Q: What does GW (G0W0 from PBE) give for rhombohedral InSbSe2Te [R3m, no. 160] (in the BiSbSe2Te lattice)?
A: The calculated band gap is 0.66 eV.

Task: estimate the DFT (PBEsol) result for cubic MnCoAgSn [F-43m, no. 216] (-1.6% uniaxial strain parallel to [111]).
Answer: mean density of states in a window of roughly ±0.2 eV centred on EF 0.803 states/eV per atom, average Fermi velocity 3.668 10⁵ m/s, DOS spin polarization near EF -36.98 % and maximum local spin moment 3.425 μB

Q: What does GFN1-xTB (tight binding) give for a 2D form of WS2 (uniaxial strain of +3.2% in the sheet plane, transverse to the shortest primitive vector)?
A: The wavenumber of the lowest-lying optical phonon at the Brillouin zone centre (negative if imaginary) is 297.7 cm⁻¹.

Task: estimate the GW (G0W0 from PBE) result for tetragonal In2PAs [P-4m2, no. 115].
Answer: calculated minimum direct band gap 0.630 eV

Task: estimate the DFT (PBE) result for rhombohedral KYS2 [R-3m, no. 166].
Answer: static dielectric constant κ 12.4

Task: estimate the DFT (PBEsol) result for tetragonal Y2FeO4 [I4/mmm, no. 139] (at p = 4 GPa).
Answer: mean density of states in a window of roughly ±0.2 eV centred on EF 0.355 states/eV per atom, DOS spin polarization near EF -59.94 % and maximum local spin moment 2.411 μB

Task: estimate the DFT (PBE) result for cubic VCo2Pb [Fm-3m, no. 225].
Answer: calculated band gap 0.00 eV

Q: What does SCAN give for orthorhombic Pb2HfTiO6 [Amm2, no. 38]?
A: The calculated band gap is 2.65 eV.

Task: estimate the MACE-MPA-0 (machine-learned potential) result for Y2Sc3N5 [C2/m].
Answer: formation energy per atom -1.82 eV atom⁻¹

Task: estimate the DFT (PBEsol) result for Ga2CO [P3m1] (-0.5% uniaxial strain along [11-20]).
Answer: strain averaged over the two transverse directions 0.170 %

Q: What does DFT (PBE) give for orthorhombic LiFeNbO4 [Imma, no. 74]?
A: The unit-cell parameter a is 5.986 Å, the b is 6.164 Å, the c is 8.744 Å, the ρ is 4.523 g/cc, the mean nearest-neighbour (NN) spacing is 2.022 Å and the shortest bond length from O to its first coordination sphere is 1.991 Å.

Task: estimate the DFT (PBE) result for monoclinic LiCoF4 [P21/c, no. 14] (-1% uniaxial strain parallel to [100]) (remark: not the ground state).
Answer: maximum first-shell bond length around fluorine 2.019 Å and strain averaged over the two transverse directions 0.282 %

Q: What does HSE06@PBE give for a sheet of HfZrSe4 (+0.8% biaxial strain in its plane)?
A: The calculated minimum direct band gap is 1.378 eV.

Q: What does DFT (PBE) give for rhombohedral B2NP [R3m, no. 160]?
A: The calculated minimum direct band gap is 1.380 eV.

Task: estimate the PET-OMAD-S (machine-learned potential) result for rhombohedral In3GaAs4 [R3m, no. 160] (+2.4% uniaxial strain parallel to [0001]).
Answer: mean atomic volume 27.3 Å³ per atom

Q: What does WC give for trigonal HfTiVN3 [P3m1, no. 156] (+1.6% biaxial strain parallel to (10-10))?
A: The mean density of states in a window of roughly ±0.2 eV centred on EF is 0.508 states/eV per atom.

Q: What does r2SCAN meta-GGA give for monoclinic GeCSi6 [Pm, no. 6]?
A: The calculated band gap is 0.00 eV.

As measured, Pb (fc cubic, Fm-3m) has a density of 11.3 g/cm³ (293 K).
Q: What does DFT (PBEsol) give for Pb [Im-3m]?
A: The ρ is 11.56 g/cc, the mean nearest-neighbour (NN) spacing is 3.381 Å, the unit-cell parameter a is 3.904 Å and the average distance from the Pb site to its 8 nearest neighbors is 3.381 Å.

Q: What does r²SCAN+D3(BJ) give for NbW3S4Se4 [Pm]?
A: The mean atomic volume is 19.6 Å³ per atom.

Task: estimate the DFT (PBEsol) result for monoclinic Sr3CdFe2O6 [C2/m, no. 12] (+1.6% biaxial strain parallel to (100)).
Answer: net spin moment 0.56 μB/atom

Task: estimate the PBE+D3 result for tetragonal CeLaSb2Te2 [P4mm, no. 99].
Answer: maximum local spin moment 0.575 μB

Q: What does DFT (PBE) give for rhombohedral InCu3O2 [R-3m, no. 166]?
A: The mean atomic volume is 16.6 Å³ per atom.

Q: What does SCAN give for monoclinic HfZr2GeO8 [Cm, no. 8] (remark: doubtful)?
A: The mh* (harmonic average over directions) is 7.714 m_0.

Q: What does DFT (PBE) give for CuPt-ordered Ga2PAs [R3m, no. 160] (uniaxial [11-20] strain of +1.5%, laterally clamped)?
A: The mean nearest-neighbour (NN) spacing is 2.416 Å, the shortest bond length from P to its first coordination sphere is 2.391 Å and the maximum first-shell bond length around phosphorus is 2.438 Å.